r²SCAN+rVV10 predicts that Cu/Ru(0001) (single adatom) (remark: the program warned about an electronic state) has a nearest-neighbour distance to Ru at the saddle point for the most facile hop of 2.43 Å, a transition-state height above the clean surface's topmost atom, for the lowest-barrier hop of 1.97 Å, a Bader charge at the transition state of the lowest-barrier hop of 0.08 e and a size of the adatom's Hirshfeld spin moment at the activated state of the easiest hop of 0.00 μB.